First-principles data

At the PBE level, rocksalt CaS (space group Fm-3m) (under biaxial strain of +1.5% in the (001) plane, other dimensions fixed) (remark: doubtful) shows an average electron effective mass of 0.45 m₀.